First-principles data

compound & case & method & remark & result \\
\hline
initially bare Ru(10-10), after adsorbing 2.2 F per nm² & reaction HF(g) → F(surface) + 1/2 H2(g), 0.92 nm² cell & rev-vdW-DF2//r2SCAN+rVV10 & r2SCAN+rVV10 missed its lab check; not fully relaxed; r2SCAN+rVV10's magnetism here may be an artefact & average reaction energy from zero to this coverage -0.65 eV \\
initially clean AlN(10$\bar{1}$0) after adsorption of 8.6 F atoms per nm² & reaction 1/2 F2(g) → F(surface), 0.93 nm² cell & rev-vdW-DF2//r2SCAN+rVV10 & not checked against measurements; a rebuilt layer, which a real surface needn't reach & average ΔE of reaction over the coverage range from 6.5 per nm² to the present coverage -3.22 eV \\